Calculated properties

With rev-vdW-DF2, we obtain for a N_B center in orthorhombic Ta5GaB2 (#69) (1 in 8) a density of states within about 0.4 eV of the Fermi energy of 0.430 states/eV per atom. Calculations on a (10-10)-oriented slab of MgScCu2 (about 11 Å thick (on the ordered crystal's own axes), with Pd for the outermost Cu) with DFT-PBEsol yield a nearest-neighbor distance averaged over all atoms of 2.550 Å, an out-of-plane distance between the outermost atoms of 9.867 Å and a minimum distance d_min from a substitution site to any atom in the rest of the slab of 2.527 Å. Calculations on P substituting for Te in Hf2Te3 (R-3) (1 in 18) with DFT-r2SCAN yield a substitutional energy of -0.39 eV. With DFT (LDA), we obtain for a Bi_Ti center (site 2 of 2) in triclinic Zr4Ti3N7 (#2) (1 in 6) a density of states within about 0.4 eV of the Fermi energy of 0.367 states/eV per atom. Calculations on the orthorhombic perovskite zinc metagermanate (001) surface (10.0 Å film) with HSEsol yield an electron affinity of 5.04 eV. Calculations on an Al_In center in triclinic In2Ga5Sb7 (#1) (1 in 4) with PBE0 yield a calculated largest spacing between adjacent energy levels near the Fermi level of 1.498 eV and a calculated HOMO-LUMO energy gap ΔEHL of 1.498 eV. Calculations on the (100) surface of Mo2N (Pmmn) (4.3 Å film) with DFT-r2SCAN yield a nearest-neighbor distance averaged over all atoms of 2.090 Å, a slab thickness d between the centres of the outermost atoms of 3.146 Å and a shortest interatomic distance of 2.030 Å. With r2SCAN+rVV10, we obtain for a Mg_Ag center in monoclinic CsAgTeS3 (#14) (1 in 4) (remark: doubtful) a substitutional energy of -1.80 eV. With r2SCAN+SOC, we obtain for HfZrTi2As2 (Cmcm) an enthalpy of formation of -1.05 eV/atom. Calculations on the (100) surface of Fe3Al (I4/mmm) (10.0 Å film) with DFT-PBEsol yield a nearest-neighbor distance averaged over all atoms of 2.406 Å, a slab thickness d between the centres of the outermost atoms of 8.306 Å and a shortest interatomic distance of 2.343 Å. With DD-r2SCANH, we obtain for a Te_Zn center in orthorhombic zinc metasilicate (#72) (1 in 8) a calculated largest spacing between adjacent energy levels near the Fermi level of 4.973 eV and a calculated HOMO-LUMO energy gap ΔEHL of 4.973 eV. Calculations on the orthorhombic HfSnS3Se (110) surface (#44) (10.4 Å film) with DFT-PBEsol yield a surface energy σ of 0.40 J/m2. With DFT-r2SCAN, we obtain for the monoclinic BaPt2AsSb (010) surface (#11) (6.9 Å film) (remark: doubtful: the cell's symmetry or starting geometry may have kept it from a lower structure) a surface energy σ of 0.76 J/m2. Calculations on the tetragonal TaRh2Ga (110) surface (#123) (6.1 Å film) with r2SCAN+SOC yield a density of states within about 0.2 eV of the Fermi energy of 0.615 states/eV per atom. Calculations on the cubic MgPtAgGa (110) surface (#216) (6.7 Å film) with r2SCAN+SOC yield a calculated electronic band gap of 0.00 eV. With DFT (LDA), we obtain for a Hf_Li center in ferroelectric lithium niobate (#161) (1 in 8) (remark: doubtful) a total spin moment per cell of 0.010 μ_B and a max. atomic spin moment ms of 0.001 μ_B. With DFT-r2SCAN, we obtain for a Bi_Te center (site 2 of 3) in a sheet of ordered MoS0.5Te1.5 (1 in 18) a lattice constant a of 3.459 Å, a cell length b of 5.976 Å, an out-of-plane distance between the outermost atoms of 3.960 Å, an average distance from the dopant site to its 3 nearest neighbors of 2.873 Å and a relative variation of the area per atom of -0.137 %. Calculations on the (110) surface of VNbO4 (C2/m) (7.3 Å film) with r2SCAN+D3(BJ)-ATM (remark: doubtful: it includes the strain energy of another functional's geometry) yield a surface energy σ of 0.93 J/m2. With r2SCAN+D3(BJ), we obtain for a two-dimensional crystal of monoclinic W3Mo2S6Se4 (#8) (2 layers) an E_vac − E_VBM of 5.38 eV. Calculations on hexagonal U3Ru2RhSn3 (#174) with OFR2 (remark: doubtful: it includes the strain energy of another functional's geometry) yield an enthalpy of formation of -0.32 eV/atom. Calculations on the (10-10) surface of KFeMo2O8 (P-3m1) (4.9 Å film) with DFT-PBEsol (remark: doubtful) yield a surface energy σ of 1.75 J/m2. With PET-OMAD-S (machine-learned potential), we obtain for Pt4PdCu4 (I4/mmm) an enthalpy of formation of -0.10 eV/atom. With DFT-r2SCAN, we obtain for an In_Sn center in monoclinic La3Ag4Sn2Ge2 (#12) (1 in 6) a substitutional energy of 0.44 eV. With DFT-PBEsol, we obtain for tetragonal ordered Hf0.5Zr2.5Cu5 (#139) an enthalpy of formation of -0.13 eV/atom.